DFT results

| Formula | Symmetry | Case | Method | Remark | Result |
|---|---|---|---|---|---|
| single tantalum solute atom on a substitutional site 3.9 Å below the (100) surface of palladium | - | - | rev-vdW-DF2 | - | height of Ta above the clean surface's top atoms -3.86 Å; displacement of Ta from the lattice site 0.02 Å; distance from Ta to the nearest Pd 2.72 Å; Bader charge of Ta 1.55 e; largest displacement of a host atom 0.04 Å |
| gas-phase reaction AlH3(NMe3) + H2O → AlH2(OH)(NMe3) + H2 | - | - | CCSD(T)//PBE0-D3(BJ) | not checked against measurements; the barrier from the reactants' complex may be much higher | activation enthalpy at 298 K (one step, from separated reactants) 34.8 kJ/mol |
| clean Si(100)-p(2×2) with buckled dimers | - | O atom (bonded to C, and to Si of the surface; O-C 1.20 Å, O-surface Si 1.95 Å) of intact adsorbed Cr(CO)6, surface concentration Γ = 0.85 nm⁻² | r2SCAN+rVV10 | - | height above the adsorbate-free surface's top heavy atom 1.3 Å |
| gaseous In(OEt) | - | name: ethoxoindium | PBE0-D3(BJ)//ωB97X-D3(BJ) | not checked against measurements | vertical ionization energy 8.41 eV; adiabatic ionization energy 8.06 eV; adiabatic electron affinity 0.25 eV; anion vertical detachment energy 0.31 eV |
| the gas-phase dissociative ionization e⁻ + MgCl(NMe2) → Mg(NMe2) + Cl⁺ + 2 e⁻ | - | - | B2GP-PLYP-D3(BJ)//ωB97X-D3(BJ) | not checked against measurements | thermochemical threshold energy at 0 K 17.64 eV |
| bare (-111)-oriented monoclinic HfO2 surface | - | ordered monolayer of the phosphonic acid C2H7O3P (R-PO(OH)2 → RPO3H* + H*, R = ethyl, H* on a surface anion), 1-molecule cell, 2.29 molecules/nm² | rev-vdW-DF2 | this kind of calculation missed its lab check; such changes were mostly too negative; protons moved, so the layer isn't quite the equation's product | change in work function on coating (the step in the vacuum level, with no band bending) -1.42 eV |
| gas-phase dissociation GeMe3(O2CH)⁺ → GeMe2(O2CH) + CH3⁺ | - | - | ωB97M-V//ωB97X-D3(BJ) | not checked against measurements | dissociation energy at 0 K 4.10 eV |
| copper | Fm-3m | N_{i} | r²SCAN | - | relaxation volume (216-site supercell) 10.0 Å³; distance from the defect atom to the nearest Cu atom 1.91 Å; Bader charge of the N defect atom -1.26 e |
| Cl adatom on freestanding monolayer MoS2 | - | at an adsorbate coverage of 0.72 per square nanometre | ωB97M-V//r2SCAN+rVV10 | not checked against measurements | adsorption energy (negative if bound) -0.46 eV; adsorption energy (against half a free Cl2 molecule) 0.79 eV |
| clean (0001) facet of Ru | - | RuO4 adsorbed on a full inhibitor layer of methanesulfonic acid (bound by MeSO3H → CH3SO3* + ½ H2; 5.7 per nm²), A = 1.57 nm² per cell | r2SCAN+rVV10 | the adsorbed precursor is ionized, so this holds only at about one per cell | shortest distance from the molecule's O to an inhibitor's H 2.15 Å; height of the precursor's Ru above the undisturbed layer's top heavy atom 2.3 Å; net Bader charge of the adsorbed molecule -0.78 e |
| SiBCN (amorphous, 8 at% H, model formula Si28B24N54C8H10) | - | reaction B-N + NH3 → B-NH2 + H-N of one molecule with one B-N bond, one 1.46 Å B–N linkage selected for low TS energy, attack at the B center bearing 1 N and 2 C, leaving N shared by 1 B and 2 Si at 98° and 130° to the linkage | r2SCAN on r2SCAN+rVV10 geometries | not checked against measurements; the glass is a bond-switching model; this glass's gap and easiest reactions may be those of defects | energy of the molecule beside the bond before it reacts (relative to the free gas and the empty glass) -1.03 eV |
| COH/Mo(321) | - | - | optB88-vdW//rev-vdW-DF2 | the same calculation in rev-vdW-DF2 missed its lab check | formation energy (against CH4(g), H2O(g) and H2(g)) 0.98 eV |
| reaction AlClBr2(g) + e⁻ → AlClBr⁻(g) + Br(g) | - | - | ωB97M-V//ωB97X-D3(BJ) | not checked against measurements | thermochemical threshold energy at 0 K 1.69 eV |
| 4H-SiC | P63mc | Ni on C's site, on the 2a site with 4 Si neighbours at a mean 1.89 Å | HSE | a charge may not be stable; this method missed its lab check | lowest stable charge -2 e |
| amorphous oxide of In and Zn in the atomic ratio 1:5 | - | Zn atom (bonded to 4 O; 3.38 Å from the defect) at an O vacancy holding one H (charge -1; as H on metal; the missing O was bonded to 4 Zn; nearest metals Zn at 1.8 Å, Zn at 1.9 Å, Zn at 2.4 Å, Zn at 2.6 Å and Zn at 3.2 Å) | r²SCAN | not checked against measurements; a learned potential made the glass; it may ionize in a larger cell; metals trap two of the electrons, and in HSE06 such forms are almost never as stable as charge +1; without the cell's charged background, about 0.2 eV higher per unit of positive charge; with the core hole its sign may differ | initial-state Zn 1s binding-energy shift (relative to its element's mean in the defect-free film) 0.42 eV; initial-state Zn 1s binding-energy shift (relative to the same atom without the defect) 0.01 eV |
| aqueous Ga(OH)2(H2O)-PH2 + HF reaction (Ga–P cleavage, GaP cluster model) | - | extra explicit waters: 6, etchant: 1 M, path: new group binds to the metal first | ωB97M-V/C-PCM//B3LYP-D4 | this method missed its lab check; the change with temperature is unreliable; the metal has fewer neighbors than in many solids, so may react far more easily than its film; the metal may hold too few waters; ωB97M-V's barriers on metals are below measured ones | log10 of the Eyring rate per bond in s⁻¹ (80 °C, 1 mol/L of etchant) 1.4 |